A neutral C vacancy (site 6 of 7) in Si5C7 [Pm] (24-atom cell, Si-rich) was studied in HSE06 (remark: doubtful: it includes the strain energy of another functional's geometry), where its defect formation energy equals 2.45 eV.